With r²SCAN, we obtain for neutral Li at an interstitial site (Liᵢ) in trigonal NbSi₄C₅ (space group P3m1) (70-atom host supercell) a density of electronic states g(E) within roughly 0.4 eV on either side of the Fermi level of 0.181 states/eV per atom. When undoped SiO2 (phase not stated) is measured, the band gap is 9.0 eV (300 K). Calculations on Br at the O position (Br_O) (site 1 of 3) in monoclinic silica (space group C2/c) (2.78% Br doping) with HSE yield a theoretical largest energy gap near the Fermi level of 3.361 eV, a theoretical gap between the highest occupied and lowest unoccupied levels of 2.729 eV, a cell spin magnetic moment of 1 μ_B and a maximum site-projected spin moment of 0.136 μ_B. With OFR2, we obtain for a neutral N vacancy (next to 5 Ta) in Ta2MoN3 (space group Pmc21) (24-atom cell) a density of electronic states g(E) within roughly 0.4 eV on either side of the Fermi level of 0.508 states/eV per atom. With HSE, we obtain for neutral Sb on the Te site (Sb_Te) in tetragonal USbTe (space group P4/nmm) (24-atom host supercell) a density of electronic states g(E) within roughly 0.4 eV on either side of the Fermi level of 0.346 states/eV per atom, a spin polarisation near the Fermi level of 42.42 %, a cell spin magnetic moment of 20.02 μ_B and a maximum site-projected spin moment of 2.668 μ_B. With GGA-PBEsol, we obtain for a (100)-oriented tetragonal LaCu₂GaSn surface (space group P4/nmm) (6.6 Å thin film) (remark: doubtful: the cells may differ in a second way, such as a distortion that only some of them made, so their differences needn't come from the stated change) a specific surface energy of 1.35 J/m^2. Calculations on the neutral Cl vacancy (V_Cl) (1-fold site) in triclinic LiCl₂ (space group P-1) (24-atom host supercell) with HSE (remark: doubtful) yield a theoretical largest energy gap near the Fermi level of 2.608 eV. Calculations on a (110)-oriented tetragonal Sc₅Pd₄Al surface (space group P4/mmm) (9.3 Å thin film) with HSE yield a theoretical band-gap energy of 0.00 eV. With HSE, we obtain for a (010)-oriented orthorhombic LaYPt₂ surface (space group Amm2) (7.6 Å thin film) (remark: doubtful: it includes the strain energy of another functional's geometry) a specific surface energy of 1.17 J/m^2. Calculations on La3Ag2NiGa2Sn (space group Amm2) with GGA-PBEsol yield a theoretical band-gap energy of 0.00 eV. With BEEF-vdW, we obtain for Cl at the S position (Cl_S) in monoclinic Y₆ZnTe₃S₂ (space group C2/m) (substitution level 1/6) (remark: doubtful: it includes the strain energy of another functional's geometry) a substitution energy of 1.41 eV. Calculations on orthorhombic Fe₄PdNi₅ (space group Pmmm) with EAM (force field) yield a compression modulus of 142 GPa. Calculations on orthorhombic CaPdAg (space group Imma) with HSE yield a density of electronic states g(E) within roughly 0.4 eV on either side of the Fermi level of 0.284 states/eV per atom, a polycrystalline shear modulus in the Voigt-Reuss-Hill approximation of 29.80 GPa, an E_Hill of 78.69 GPa, a ν_VRH of 0.320, an isotropic aggregate V_P of 4.064 km/s and a shear sound speed (polycrystalline) of 2.089 km/s. Calculations on a (100)-oriented tetragonal Ti₂Pt₂Pd surface (space group P4/mbm) (7.3 Å thin film) with HSE yield a density of electronic states g(E) within roughly 0.2 eV on either side of the Fermi level of 0.582 states/eV per atom. Calculations on a (110)-oriented orthorhombic Zr₂Ni₂In surface (space group Cmmm) (7.5 Å thin film) with GGA-PBEsol yield a specific surface energy of 2.10 J/m^2. With r²SCAN, we obtain for neutral interstitial P (Pᵢ) in tetragonal SrRh₂P₂ (space group I4/mmm) (25-atom host supercell) a maximum atomic displacement in the host lattice of 0.449 angstrom. Calculations on monoclinic La₆NSe₃S₂ (space group C2/m) with r2SCAN+D4+SOC yield a theoretical band-gap energy of 0.00 eV.